First-principles data

1. Na7Bi3Nb4O21 in R3: DFT (r2SCAN) density 5.26 g/cm³, energy above competing phases 39 meV/atom, cohesive energy 4.92 eV/atom
2. Ir2Li2B in P4/mbm, tetragonal: DFT (r2SCAN) density 10.34 g/cm³, energy above competing phases 97 meV/atom, cohesive energy 5.08 eV/atom, states at Fermi level 0.60 per eV per atom
3. Hg3Bi2Sb2 in R-3m: r2SCAN+D4 density 9.83 g/cm³, states at Fermi level 0.286 per eV per atom
4. Fe2CaB4 in Immm, orthorhombic: DFT (r2SCAN) density 4.51 g/cm³, energy above competing phases 219 meV/atom, cohesive energy 5.29 eV/atom, states at Fermi level 0.28 per eV per atom
5. Rh2ScSi2 in I4/mmm, tetragonal: DFT (r2SCAN) density 6.62 g/cm³, energy above competing phases -43 meV/atom, cohesive energy 5.94 eV/atom, states at Fermi level 0.41 per eV per atom
6. LiZnP in F-43m: r2SCAN+rVV10 density 3.73 g/cm³, energy above competing phases -132 meV/atom, cohesive energy 2.93 eV/atom
7. Mn2SrO8 in Fddd, orthorhombic: r2SCAN+U density 3.65 g/cm³, energy above competing phases 242 meV/atom
8. Mo2GeC in R-3m, rhombohedral: DFT (r2SCAN) density 8.54 g/cm³, cohesive energy 5.70 eV/atom, states at Fermi level 0.546 per eV per atom
9. V2Hf3Si3 in P63/mcm, hexagonal: DFT (r2SCAN) density 9.33 g/cm³, energy above competing phases 7 meV/atom, cohesive energy 6.10 eV/atom, states at Fermi level 0.37 per eV per atom
10. Ca3Ge4S7 in R3, rhombohedral: r2SCAN+rVV10 density 3.42 g/cm³, energy above competing phases 117 meV/atom, cohesive energy 4.30 eV/atom
11. AlCo2Nd in R-3m, rhombohedral: DFT (r2SCAN) density 7.23 g/cm³, energy above competing phases 110 meV/atom, states at Fermi level 0.67 per eV per atom
12. AgInSi2O6 in C2/c: DFT (r2SCAN) density 5.21 g/cm³, energy above competing phases 17 meV/atom, cohesive energy 5.46 eV/atom
13. TaNdO4 in P21/c, monoclinic: DFT (r2SCAN) density 7.56 g/cm³, energy above competing phases 28 meV/atom
14. GaSbS3 in Cmc21, orthorhombic: rev-vdW-DF2 density 3.92 g/cm³, energy above competing phases 34 meV/atom
15. GaAlP2 in Pna21: DFT (r2SCAN) density 3.22 g/cm³, cohesive energy 3.92 eV/atom
16. AuBi4Te3 in R-3m, rhombohedral: r2SCAN+D4 density 9.05 g/cm³, energy above competing phases 20 meV/atom, states at Fermi level 0.26 per eV per atom
17. Sn2Ti in P6222, hexagonal: hybrid DFT (HSE06) density 7.69 g/cm³, energy above competing phases 87 meV/atom
18. Al6Ag2AsP3S4 in Pm, monoclinic: DFT (r2SCAN) density 3.29 g/cm³, energy above competing phases 28 meV/atom, cohesive energy 4.05 eV/atom
19. RbIn3Ga2O8 in R-3m: DFT (r2SCAN) density 6.55 g/cm³, cohesive energy 4.48 eV/atom
20. AlHfLi2 in F-43m, cubic: DFT (r2SCAN) density 5.21 g/cm³, energy above competing phases 324 meV/atom, cohesive energy 3.19 eV/atom, states at Fermi level 0.64 per eV per atom
21. SnInAu in F-43m, cubic: DFT (r2SCAN) density 9.77 g/cm³, energy above competing phases 14 meV/atom, cohesive energy 3.22 eV/atom, states at Fermi level 0.31 per eV per atom
22. Ba3Ti14N21 in R3: DFT (r2SCAN) density 4.63 g/cm³, energy above competing phases 36 meV/atom, cohesive energy 6.13 eV/atom, states at Fermi level 0.24 per eV per atom
23. V6O7 in R-3, rhombohedral: DFT (r2SCAN) density 5.32 g/cm³, cohesive energy 6.11 eV/atom
24. rutile (TiO2): DFT (r2SCAN) density 4.25 g/cm³, energy above competing phases 14 meV/atom, cohesive energy 6.77 eV/atom [experimental value: density 4.23 g/cm³ (rutile, from specific gravity), cohesive energy 458 kcal/mol (rutile)]
25. Ni16La7 in I-42m, tetragonal: DFT-PBEsol density 8.60 g/cm³, states at Fermi level 0.58 per eV per atom
26. CdAgLiSiS4 in I-4, tetragonal: r2SCAN+rVV10 density 3.79 g/cm³, energy above competing phases -3 meV/atom, cohesive energy 3.76 eV/atom
27. NiBO3 in R-3: r2SCAN+U density 4.67 g/cm³, energy above competing phases 75 meV/atom
28. InNi4Zr in F-43m, cubic: DFT (r2SCAN) density 9.07 g/cm³, energy above competing phases -15 meV/atom, cohesive energy 4.81 eV/atom, states at Fermi level 0.80 per eV per atom
29. Ni8LaBa3SiAs7 in P4mm, tetragonal: DFT (r2SCAN) density 6.75 g/cm³, energy above competing phases 88 meV/atom, cohesive energy 4.34 eV/atom, states at Fermi level 0.65 per eV per atom
30. RhRu2Ge3 in P212121, orthorhombic: DFT (r2SCAN) density 10.03 g/cm³, energy above competing phases 53 meV/atom, cohesive energy 5.26 eV/atom, states at Fermi level 0.33 per eV per atom
31. GaBeSiN3 in C222, orthorhombic: DFT (r2SCAN) density 4.44 g/cm³, energy above competing phases 54 meV/atom, cohesive energy 5.38 eV/atom
32. PtSbAs in P213, cubic: DFT (r2SCAN) density 10.61 g/cm³, energy above competing phases 19 meV/atom, cohesive energy 4.22 eV/atom